First-principles data

We ran r2SCAN meta-GGA on (O₂)_i in amorphous In–Ga–Zn–O (In:Ga:Zn = 5:1:6) (at a site beside a void where it rests at charge 0 as a triplet O2 molecule, with O bonded to no metal, and O bonded to Zn at 2.32 Å, Fermi level at the conduction band minimum, against O2 gas) (remark: a learned potential made the glass; not checked against measurements, and a related check on crystals missed; without dispersion; one site in one model) and found that its formation energy in charge state -1 is 0.38 eV.
We ran rev-vdW-DF2 on ZrHCpCl2 adsorbed on Al-terminated D023-ZrAl3(110) (remark: this method missed its lab check) and found that its formation energy w.r.t. Zr(s) + CH₄(g) + HCl(g) + H₂(g) is -0.38 eV.
We ran HISS on interstitial Si near the interface of SiO2 on Si(001) (model 3) (1.0 Å into the amorphous SiO2 from interface 1, bonded to 3 O at charge +2, bonded to 1 H + 3 Si at charge 0, Fermi level at the VBM of Si, against Si) (remark: one site in one model; includes a wider rearrangement of the stack; the defect moves or rebonds away from this site; not checked against measurements) and found that its defect formation energy in charge state 0 is 1.11 eV.
We ran rev-vdW-DF2 on SiH₃SiH₂/Si-terminated Mo₃Si(110) with an O precoverage of 5.9 nm⁻² (1.35 nm² cell) (remark: this method missed its lab check on clean surfaces; the layer rearranges into a higher form than its reference, and a lower one may exist; an adsorbate has partly split) and found that its reaction energy of formation from gaseous SiH₄ and gaseous H₂ is -1.65 eV and its change in adsorbate binding energy from the clean surface (positive = weakened, negative = strengthened) is 0.29 eV.
When further Al atom added to Mo(110) with an existing Al coverage of 14.3 atoms nm⁻² (1.75 nm² cell) is calculated with r2SCAN+rVV10//rev-vdW-DF2 (remark: the same calculation in rev-vdW-DF2 missed its lab check on clean surfaces), the formation energy against Al(s) is -0.08 eV.
When O at an interstitial site in amorphous In-Ga oxide (In:Ga = 1:2 at. ratio) (at a site where it rests at charge 0 as a peroxide ion, with O bonded to Ga at 1.93 Å, In at 2.58 Å, and O bonded to In at 2.09 Å, In at 2.22 Å, Fermi level at the conduction band minimum, against ½O2) is calculated with DD-PBE0 (remark: a learned potential made the glass; not checked against measurements, and a related check on crystals missed; a single hole may be bound too weakly; one site in one model), the formation energy in charge state -1 is -0.19 eV.
When an O vacancy with one H inside, in amorphous GaZnO (cation ratio Ga:Zn = 5:1) (mean over sites, Fermi level at the conduction band minimum, against ½O2 and ½H2) is calculated with r2SCAN meta-GGA (remark: a learned potential made the glass; not checked against measurements; at some sites another trap is over 1 eV lower), the formation energy in charge state -1 is 4.64 eV.
When atomic H on Si-terminated IrSi(011) (b < a < c setting) with 8.3 I per nm² preadsorbed (1.57 nm² cell) is calculated with rev-vdW-DF2 (remark: this method missed its lab check on clean surfaces), the formation energy relative to H₂(g) is -0.49 eV and the change in adsorbate binding energy from the clean surface (positive = weakened, negative = strengthened) is -0.13 eV.
We ran HSE06 hybrid DFT on near-interface Zn_Hf in an a-HfO₂/a-InGaZn₄O₇ stack (2.5 Å into the amorphous HfO2 from interface 1, at a site bonded to 7 O, Fermi level at the VBM of amorphous InGaZn4O7, against hcp Zn and hcp Hf) (remark: one site in one model; a hybrid's energy for a metal is a doubtful reference; not checked against measurements) and found that its defect formation energy in charge state +1 is 7.94 eV, its defect formation energy in charge state 0 is 9.19 eV, its defect formation energy in charge state -1 is 11.11 eV and its defect formation energy in charge state -2 is 12.63 eV.
When F_O in amorphous In-Ga oxide (In:Ga = 3:1) (at an O site originally bonded to Ga at 1.89 Å, Ga at 1.98 Å, In at 2.15 Å, In at 2.45 Å, Fermi level at the conduction band minimum, against ½F2 and ½O2) is calculated with HISS (remark: a learned potential made the glass; not checked against measurements; one site in one model; includes a lasting rearrangement of the glass), the formation energy in charge state +1 is -0.58 eV.
We ran HISS on H interstitial close to the Ge(001)/GeO₂ interface (0.3 Å into the amorphous GeO2 from interface 2, bonded to 1 O at charge +1, bonded to 1 O at charge -1, Fermi level at the VBM of Ge, against H2 molecules) (remark: one site in one model; the H stays a proton, with its electrons on the stack's own atoms; not checked against measurements) and found that its defect formation energy in charge state 0 is 0.91 eV.
We ran HSE06 hybrid DFT on a vacancy on the Ga site near the interface of HfO₂ and GaN (0001) (3.5 Å into the GaN from interface 1, the Ga face, (0001), of GaN against HfO2, at a site bonded to 4 N, Fermi level at the VBM of GaN, against α-Ga) (remark: one site in one model; the defect moves or rebonds away from this site; includes a wider rearrangement of the stack; not converged with the cell's size; an unsure charge correction; a hybrid's energy for a metal is a doubtful reference; not checked against measurements) and found that its defect formation energy in charge state +4 is 1.72 eV.